We ran HSEsol on Ga₄Al₃As₃Sb₄ (space group R3m) (in the Ga₄Al₃P₃Sb₄ lattice) and found that its theoretical band gap is 0.40 eV.

When TaRh₃Zn₂ (space group P4/mmm) is calculated with r2SCAN+SOC, the theoretical band gap is 0.00 eV.

We ran GW (G0W0@HSE06) on CsRb₅Au₂Br₄ (space group C2/m) and found that its theoretical band gap is 5.59 eV.

When Ga₂Se₃S₂ (space group Cm) is calculated with rVV10, the theoretical band gap is 0.87 eV.

When Ba₂Sc₂O₅ (space group P4/mmm) (in the Ba₂In₂O₅ lattice) is calculated with LC-ωPBE+SOC, the theoretical band gap is 8.05 eV.

We ran hybrid DFT (HSE06) on In₃GaAsPSb₂ (space group Cm) (-1.5% biaxial strain parallel to (001), zero out-of-plane strain) and found that its theoretical band gap is 0.19 eV.

We ran DFT (r2SCAN) on Mg₂ZnO₃ (space group Immm) and found that its theoretical band gap is 3.62 eV.

When Ca₂Ge₄AsP₃ (space group Pm) is calculated with hybrid DFT (HSE06), the theoretical band gap is 0.00 eV.

We ran hybrid DFT (HSE06) on RbYF₄ (space group P4/mmm) and found that its theoretical band gap is 8.12 eV.

We ran AM05 on Fe₃GaSi₂ (space group P6/mmm) (biaxial ε∥ = +0.8%, (0001) plane) and found that its theoretical band gap is 0.00 eV.

When Ga₂TeS₅ (space group P1) is calculated with r2SCAN0, the theoretical band gap is 3.42 eV.

When TiCu2Sn (space group P4/mmm) is calculated with OFR2, the theoretical band gap is 0.00 eV.

When NaCl₂ (space group I4/mmm) is calculated with hybrid DFT (HSE06), the theoretical band gap is 4.24 eV.

When Cs₃KLi₂P₂ (space group Pm) is calculated with DSH+SOC, the theoretical band gap is 2.11 eV.

We ran DFT-PBEsol on Nb₂TiAu₂ (space group I4/mmm) and found that its theoretical band gap is 0.00 eV.

We ran PBEsol+SOC on TiPdTe₄ (space group P3̄m1) and found that its theoretical band gap is 0.00 eV.